First-principles data

Within r²SCAN on HSE06 geometries, Sb on Ga's site in wurtzite GaN in P63mc (charge +1, spin 1/2, about C3v symmetry, nucleus: Ga with 4 N at 1.94 to 1.98 Å, 7.34 Å from the atom with the most spin) (remark: the isotropic part lacks core polarization; in a test radical the isotropic part was over 25% off the all-electron value) is found to have an isotropic ⁶⁹Ga hyperfine coupling a of 10.2 MHz and an axial ⁶⁹Ga hyperfine coupling b (A∥ = a + 2b) of 0.25 MHz.